Simulation summary

Calculations on calcium monophosphide (#189) (T/K = 600) with r2SCAN yield an a-axis phonon thermal conductivity κph of 4.1 W m-1 K-1, a b-direction phonon thermal conductivity kph of 4.1 W m-1 K-1 and a κL along c of 4.3 W m-1 K-1.